Simulation summary

Crystal, Symmetry, Functional, Energy relative to the composition-weighted average of ZrSn3Se8 and ZrSn3S8 in their P-3m1 forms [meV/atom]
ZrSn3Se3S5, P1, r²SCAN+D3(BJ), 9.361